crystal  space group  case  theory  γ_surf [J/m²]
rhombohedral LaGaO3  R-3c  (10-14) surface, ending in O over LaGaO  r2SCAN  1.2
CeCo4B4-type YRh4B4(101) surface  -  B termination above half a plane of Y and Rh  r2SCAN  2.1
TaSi2(101) surface  I4/mmm  Si termination above Ta  r2SCAN  2.2
Li6O(PO4)Br  F-43m  (110) surface, ending in 2 Li over O  r2SCAN  0.7
BaMg(CO3)2  R-3m  (01-12) surface, ending in O over C, 2 O and BaMg  r2SCAN  0.7
BaCa2Si3O9(001) surface  P-1  O termination above 2 O  r2SCAN  0.4
AsSe  P-3m1  (0001) surface, ending in Se over As, Se, As, Se and As  r2SCAN+rVV10  0.2
KNOF2(210) surface  Pnma  F termination above N  r2SCAN  0.2
Co3Si  P63/mmc  (10-11) surface, ending in 2 Co over CoSi  r2SCAN  2.2
YWO4(111) surface  Cmmm  O termination above O and YW  r2SCAN+U  0.9
NbPdSi(001) surface  Pnma  Nb termination above Si  r2SCAN  2.4
CdSiAs2(100) surface  P-4m2  half a plane of SiAs termination above CdAs  r2SCAN  0.6
Ag6BiF12(001) surface  P-1  F termination above Ag and F  r2SCAN  0.3
MnPdSi(20-21) surface  P-62m  half a plane of Pd termination above MnSi, pattern: 2 of 2 that end so  r2SCAN  1.5
FeB-type YCu(100) surface  Pnma  Y termination above Cu  r2SCAN  1.3
Ca2TiO4(001) surface  I4/mmm  O termination above Ca  r2SCAN  1.0
Po(210) surface  Pm-3m  Po termination above Po  r2SCAN+rVV10  0.4
ordered Bi2Se0.5S2.5(11-2) surface  C2/m  Bi2S2 termination above SeS  r2SCAN+rVV10  0.3
CaCoNiSi2(001) surface  I-4m2  half a plane of Ca termination above Si  r2SCAN  1.4
ordered Mg0.6Hg0.4Se(100) surface  I-4m2  Mg3Hg2Se5 termination above Mg3Hg2Se5  r2SCAN+rVV10  0.5
half-Heusler ZrRhBi(110) surface  -  ZrRhBi termination above ZrRhBi  r2SCAN  1.5
M'-type YbTaO4(11-1) surface  -  O termination above 2 O  r2SCAN  1.0
Ni3Si(110) surface  Pm-3m  half a plane of NiSi termination above 2 Ni  r2SCAN  2.5
PrCrB4(110) surface  Pbam  PrB termination above B  r2SCAN  2.4
MgIrPdSn  F-43m  (100) surface, ending in half a plane of MgSn over IrPd  r2SCAN  1.5
B19 MoRh(101) surface  -  Mo termination above Rh  r2SCAN  3.0
BeS(001) surface  P42/mnm  BeS termination above BeS  r2SCAN  0.7
Ir(10-10) surface  P63/mmc  Ir termination above 2 Ir  r2SCAN  2.6
InV2O5(001) surface  Cmcm  half a plane of InO termination above O  r2SCAN  0.9
SrZnCr2O8(11-212) surface  R-3  2 O (out of SrZnCr2O8) termination above SrZnCr2O6 (out of SrZnCr2O8) and SrZnCr2O8  r2SCAN  0.4
CsCl-type MgPd(100) surface  Pm-3m  half a plane of Pd termination above Mg  r2SCAN  1.6
MgPdSi  P21/c  (001) surface, ending in Pd over Mg  r2SCAN  1.4